Relaxed structures from a DFT study of the reaction PH3(g) → PH2* + H* (dissociative adsorption; PH2 goes to the Al atom and H to the N atom) at two bonded surface atoms (bare Al and bare N) on clean AlN(10-10)

They can include metastable forms, forms that only their symmetry keeps from distorting, and reference structures, such as a clean host or a free molecule. Many lattices were held, and may come from another functional. Learned potentials proposed many of the starting structures, and made any amorphous part.

A slab (48 Al, 19 H, 48 N and 1 P atoms), relaxed in r2SCAN+rVV10 with the first 48 atoms held:
116
Lattice="12.4152 0 0 0 9.9456 0 0 0 22.5" pbc="T T F"
H 0 4.48 6
H 3.104 4.48 6
H 6.208 4.48 6
H 9.311 4.48 6
H 0 9.453 6
H 3.104 9.453 6
H 6.208 9.453 6
H 9.311 9.453 6
H 0 2.213 6.542
H 3.104 2.213 6.542
H 6.208 2.213 6.542
H 9.311 2.213 6.542
H 0 7.186 6.542
H 3.104 7.186 6.542
H 6.208 7.186 6.542
H 9.311 7.186 6.542
Al 0 0 7.501
Al 3.104 0 7.501
Al 6.208 0 7.501
Al 9.311 0 7.501
N 0 1.898 7.501
N 3.104 1.898 7.501
N 6.208 1.898 7.501
N 9.311 1.898 7.501
Al 0 4.973 7.501
Al 3.104 4.973 7.501
Al 6.208 4.973 7.501
Al 9.311 4.973 7.501
N 0 6.871 7.501
N 3.104 6.871 7.501
N 6.208 6.871 7.501
N 9.311 6.871 7.501
Al 1.552 2.486 8.397
Al 4.656 2.486 8.397
Al 7.76 2.486 8.397
Al 10.863 2.486 8.397
N 1.552 4.385 8.397
N 4.656 4.385 8.397
N 7.76 4.385 8.397
N 10.863 4.385 8.397
Al 1.552 7.459 8.397
Al 4.656 7.459 8.397
Al 7.76 7.459 8.397
Al 10.863 7.459 8.397
N 1.552 9.357 8.397
N 4.656 9.357 8.397
N 7.76 9.357 8.397
N 10.863 9.357 8.397
N 1.552 1.87 10.172
N 4.651 1.874 10.179
N 7.759 1.871 10.175
N 10.867 1.874 10.178
Al 1.552 4.933 10.196
Al 4.654 4.933 10.195
Al 7.76 4.935 10.196
Al 10.865 4.933 10.195
N 1.552 6.844 10.175
N 4.657 6.844 10.175
N 7.76 6.846 10.176
N 10.862 6.844 10.174
Al 1.552 9.909 10.195
Al 4.654 9.911 10.196
Al 7.76 9.907 10.197
Al 10.865 9.911 10.196
Al 6.206 2.478 11.039
Al 9.313 2.478 11.038
Al -0.001 7.449 11.039
Al 3.105 7.449 11.039
Al 6.207 7.451 11.041
Al 9.312 7.451 11.041
Al 0.012 2.477 11.055
Al 3.092 2.477 11.056
N -0.001 4.362 11.083
N 3.104 4.362 11.084
N 6.207 4.363 11.088
N 9.312 4.363 11.087
N 0 9.333 11.087
N 3.103 9.334 11.087
N 6.206 9.336 11.089
N 9.313 9.335 11.089
N 6.209 1.848 12.873
N 9.309 1.847 12.872
N 0.008 1.851 12.875
N 3.095 1.851 12.877
N 3.109 6.819 12.868
N 6.207 6.822 12.876
N 9.313 6.822 12.875
N 12.41 6.819 12.868
Al 0.009 4.915 12.951
Al 3.095 4.915 12.952
Al 6.205 4.921 12.957
Al 9.314 4.922 12.957
Al 0.004 9.899 12.952
Al 3.1 9.899 12.953
Al 6.206 9.895 12.959
Al 9.313 9.895 12.959
Al 4.65 2.589 13.497
Al 7.759 2.594 13.511
Al 10.868 2.589 13.494
Al 1.552 7.55 13.504
Al 4.654 7.565 13.511
Al 7.76 7.563 13.514
Al 10.866 7.566 13.511
Al 1.551 2.565 13.648
N 4.653 4.338 13.729
N 7.76 4.343 13.727
N 10.866 4.337 13.727
N 1.552 4.351 13.723
N 1.552 9.3 13.732
N 4.652 9.315 13.735
N 7.76 9.313 13.73
N 10.867 9.317 13.737
P 1.525 1.911 16.038
H 1.494 0.602 16.55
H 0.457 2.495 16.751
H 2.59 2.457 16.782

A slab (48 Al, 19 H, 48 N and 1 P atoms), relaxed in r2SCAN+rVV10 with the first 48 atoms held:
116
Lattice="12.4152 0 0 0 9.9456 0 0 0 22.5" pbc="T T F"
H 0 4.48 6
H 3.104 4.48 6
H 6.208 4.48 6
H 9.311 4.48 6
H 0 9.453 6
H 3.104 9.453 6
H 6.208 9.453 6
H 9.311 9.453 6
H 0 2.213 6.542
H 3.104 2.213 6.542
H 6.208 2.213 6.542
H 9.311 2.213 6.542
H 0 7.186 6.542
H 3.104 7.186 6.542
H 6.208 7.186 6.542
H 9.311 7.186 6.542
Al 0 0 7.501
Al 3.104 0 7.501
Al 6.208 0 7.501
Al 9.311 0 7.501
N 0 1.898 7.501
N 3.104 1.898 7.501
N 6.208 1.898 7.501
N 9.311 1.898 7.501
Al 0 4.973 7.501
Al 3.104 4.973 7.501
Al 6.208 4.973 7.501
Al 9.311 4.973 7.501
N 0 6.871 7.501
N 3.104 6.871 7.501
N 6.208 6.871 7.501
N 9.311 6.871 7.501
Al 1.552 2.486 8.397
Al 4.656 2.486 8.397
Al 7.76 2.486 8.397
Al 10.863 2.486 8.397
N 1.552 4.385 8.397
N 4.656 4.385 8.397
N 7.76 4.385 8.397
N 10.863 4.385 8.397
Al 1.552 7.459 8.397
Al 4.656 7.459 8.397
Al 7.76 7.459 8.397
Al 10.863 7.459 8.397
N 1.552 9.357 8.397
N 4.656 9.357 8.397
N 7.76 9.357 8.397
N 10.863 9.357 8.397
N 1.547 1.874 10.162
N 4.659 1.874 10.163
N 7.751 1.882 10.192
N 10.874 1.88 10.192
Al 1.545 4.93 10.192
Al 4.658 4.939 10.181
Al 7.76 4.929 10.196
Al 10.868 4.928 10.202
N 1.548 6.839 10.174
N 4.663 6.845 10.173
N 7.757 6.842 10.179
N 10.863 6.843 10.177
Al 1.547 9.915 10.19
Al 4.654 9.916 10.188
Al 7.763 9.917 10.196
Al 10.868 9.916 10.2
Al 3.099 2.472 11.035
Al 3.101 7.448 11.024
Al -0.001 7.455 11.045
Al 6.21 7.464 11.034
Al 9.314 7.452 11.043
Al 0.028 2.47 11.092
Al 6.181 2.464 11.076
Al 9.316 2.478 11.054
N 0.004 4.358 11.092
N 3.119 4.366 11.069
N 6.193 4.358 11.097
N 9.307 4.364 11.095
N 0.001 9.342 11.092
N 3.103 9.322 11.059
N 6.208 9.346 11.088
N 9.312 9.338 11.089
N 3.093 1.858 12.773
N 0.04 1.86 12.94
N 6.174 1.877 12.925
N 9.313 1.855 12.894
Al 3.049 4.916 12.882
Al 6.245 4.924 12.908
N 0 6.811 12.87
N 3.121 6.811 12.863
N 6.197 6.821 12.883
N 9.307 6.82 12.878
Al 3.083 9.921 12.899
Al 0.016 4.904 12.964
Al 9.317 4.92 12.966
Al 0.01 9.906 12.976
Al 6.211 9.922 12.954
Al 9.317 9.898 12.962
Al 7.753 2.588 13.53
Al 10.883 2.587 13.538
Al 1.556 7.547 13.506
Al 4.648 7.622 13.466
Al 7.759 7.572 13.512
Al 10.869 7.557 13.515
Al 1.626 2.545 13.743
N 4.651 4.318 13.725
N 7.751 4.345 13.742
N 10.866 4.341 13.733
N 1.57 4.351 13.727
N 1.568 9.293 13.71
N 7.755 9.32 13.723
N 10.866 9.306 13.728
N 4.641 9.359 13.701
Al 4.568 2.414 13.752
H 4.622 4.625 14.699
P 3.133 2.068 15.698
H 3.257 0.808 16.307
H 3.21 2.922 16.819

A slab (48 Al, 19 H, 48 N and 1 P atoms), relaxed in r2SCAN+rVV10 with the first 48 atoms held:
116
Lattice="12.4152 0 0 0 9.9456 0 0 0 22.5" pbc="T T F"
H 0 4.48 6
H 3.104 4.48 6
H 6.208 4.48 6
H 9.311 4.48 6
H 0 9.453 6
H 3.104 9.453 6
H 6.208 9.453 6
H 9.311 9.453 6
H 0 2.213 6.542
H 3.104 2.213 6.542
H 6.208 2.213 6.542
H 9.311 2.213 6.542
H 0 7.186 6.542
H 3.104 7.186 6.542
H 6.208 7.186 6.542
H 9.311 7.186 6.542
Al 0 0 7.501
Al 3.104 0 7.501
Al 6.208 0 7.501
Al 9.311 0 7.501
N 0 1.898 7.501
N 3.104 1.898 7.501
N 6.208 1.898 7.501
N 9.311 1.898 7.501
Al 0 4.973 7.501
Al 3.104 4.973 7.501
Al 6.208 4.973 7.501
Al 9.311 4.973 7.501
N 0 6.871 7.501
N 3.104 6.871 7.501
N 6.208 6.871 7.501
N 9.311 6.871 7.501
Al 1.552 2.486 8.397
Al 4.656 2.486 8.397
Al 7.76 2.486 8.397
Al 10.863 2.486 8.397
N 1.552 4.385 8.397
N 4.656 4.385 8.397
N 7.76 4.385 8.397
N 10.863 4.385 8.397
Al 1.552 7.459 8.397
Al 4.656 7.459 8.397
Al 7.76 7.459 8.397
Al 10.863 7.459 8.397
N 1.552 9.357 8.397
N 4.656 9.357 8.397
N 7.76 9.357 8.397
N 10.863 9.357 8.397
N 1.558 1.875 10.179
N 4.656 1.871 10.173
N 7.754 1.875 10.179
N 10.863 1.872 10.176
Al 1.554 4.933 10.196
Al 4.656 4.933 10.196
Al 7.758 4.933 10.196
Al 10.863 4.935 10.196
N 1.55 6.844 10.175
N 4.656 6.844 10.174
N 7.761 6.844 10.175
N 10.863 6.846 10.177
Al 1.554 9.912 10.196
Al 4.656 9.911 10.193
Al 7.758 9.912 10.195
Al 10.863 9.908 10.198
Al 0.003 2.478 11.039
Al 9.309 2.478 11.039
Al 3.103 7.446 11.038
Al 6.208 7.446 11.038
Al 0 7.452 11.04
Al 9.311 7.452 11.041
Al 3.118 2.481 11.059
Al 6.193 2.481 11.059
N 0 4.363 11.087
N 3.104 4.366 11.084
N 6.208 4.366 11.084
N 9.312 4.363 11.087
N 0.002 9.336 11.09
N 3.106 9.331 11.086
N 6.206 9.332 11.086
N 9.309 9.336 11.091
N 9.313 1.848 12.874
N 12.414 1.848 12.874
N 3.112 1.852 12.874
N 6.2 1.852 12.874
N 0.001 6.823 12.874
N 3.103 6.821 12.87
N 6.208 6.822 12.87
N 9.311 6.823 12.874
Al 3.102 9.903 12.941
Al 6.21 9.903 12.942
Al 0.002 4.922 12.956
Al 3.117 4.912 12.956
Al 6.194 4.912 12.955
Al 9.31 4.922 12.955
Al 0.002 9.896 12.961
Al 9.309 9.896 12.961
Al 1.558 2.592 13.496
Al 7.753 2.594 13.496
Al 10.863 2.595 13.511
Al 1.554 7.563 13.51
Al 4.656 7.556 13.508
Al 7.757 7.563 13.51
Al 10.863 7.564 13.513
Al 4.656 2.555 13.679
N 1.554 4.341 13.725
N 4.656 4.342 13.73
N 7.757 4.342 13.724
N 10.863 4.344 13.726
N 1.558 9.314 13.737
N 4.656 9.312 13.739
N 7.753 9.314 13.738
N 10.863 9.313 13.731
P 4.648 1.349 15.868
H 3.554 0.51 16.137
H 5.733 0.502 16.148
H 4.646 2.139 17.046

A slab (48 Al, 19 H, 48 N and 1 P atoms), relaxed in r2SCAN+rVV10 with the first 48 atoms held:
116
Lattice="12.4152 0 0 0 9.9456 0 0 0 22.5" pbc="T T F"
H 0 4.48 6
H 3.104 4.48 6
H 6.208 4.48 6
H 9.311 4.48 6
H 0 9.453 6
H 3.104 9.453 6
H 6.208 9.453 6
H 9.311 9.453 6
H 0 2.213 6.542
H 3.104 2.213 6.542
H 6.208 2.213 6.542
H 9.311 2.213 6.542
H 0 7.186 6.542
H 3.104 7.186 6.542
H 6.208 7.186 6.542
H 9.311 7.186 6.542
Al 0 0 7.501
Al 3.104 0 7.501
Al 6.208 0 7.501
Al 9.311 0 7.501
N 0 1.898 7.501
N 3.104 1.898 7.501
N 6.208 1.898 7.501
N 9.311 1.898 7.501
Al 0 4.973 7.501
Al 3.104 4.973 7.501
Al 6.208 4.973 7.501
Al 9.311 4.973 7.501
N 0 6.871 7.501
N 3.104 6.871 7.501
N 6.208 6.871 7.501
N 9.311 6.871 7.501
Al 1.552 2.486 8.397
Al 4.656 2.486 8.397
Al 7.76 2.486 8.397
Al 10.863 2.486 8.397
N 1.552 4.385 8.397
N 4.656 4.385 8.397
N 7.76 4.385 8.397
N 10.863 4.385 8.397
Al 1.552 7.459 8.397
Al 4.656 7.459 8.397
Al 7.76 7.459 8.397
Al 10.863 7.459 8.397
N 1.552 9.357 8.397
N 4.656 9.357 8.397
N 7.76 9.357 8.397
N 10.863 9.357 8.397
N 1.557 1.874 10.178
N 4.656 1.871 10.172
N 7.754 1.874 10.179
N 10.863 1.871 10.176
Al 1.553 4.933 10.196
Al 4.656 4.933 10.196
Al 7.758 4.933 10.196
Al 10.863 4.935 10.196
N 1.55 6.844 10.175
N 4.656 6.844 10.174
N 7.761 6.844 10.175
N 10.864 6.846 10.177
Al 1.554 9.912 10.195
Al 4.656 9.911 10.193
Al 7.758 9.912 10.196
Al 10.863 9.908 10.198
Al 0.002 2.478 11.039
Al 9.309 2.477 11.04
Al 3.104 7.446 11.038
Al 6.208 7.446 11.038
Al 0.001 7.451 11.04
Al 9.311 7.451 11.04
Al 3.118 2.481 11.057
Al 6.194 2.48 11.058
N 0 4.363 11.087
N 3.103 4.366 11.084
N 6.208 4.365 11.084
N 9.312 4.362 11.087
N 0.002 9.336 11.091
N 3.106 9.331 11.086
N 6.206 9.331 11.087
N 9.309 9.336 11.091
N 9.313 1.848 12.875
N 12.414 1.848 12.874
N 3.112 1.852 12.873
N 6.2 1.852 12.874
N 0.001 6.823 12.875
N 3.102 6.821 12.87
N 6.209 6.821 12.87
N 9.312 6.823 12.874
Al 3.102 9.903 12.94
Al 6.21 9.903 12.943
Al 0.003 4.922 12.957
Al 3.117 4.912 12.955
Al 6.195 4.912 12.955
Al 9.309 4.922 12.956
Al 0.002 9.896 12.961
Al 9.31 9.895 12.961
Al 1.558 2.592 13.495
Al 7.753 2.593 13.497
Al 10.863 2.595 13.511
Al 1.554 7.564 13.51
Al 4.655 7.555 13.507
Al 7.758 7.563 13.509
Al 10.864 7.563 13.514
Al 4.657 2.557 13.676
N 1.555 4.34 13.726
N 4.656 4.343 13.729
N 7.757 4.341 13.727
N 10.863 4.344 13.727
N 1.559 9.315 13.738
N 4.655 9.311 13.739
N 7.753 9.314 13.738
N 10.864 9.312 13.731
P 4.621 1.363 15.87
H 3.503 0.549 16.12
H 5.679 0.494 16.183
H 4.603 2.161 17.041
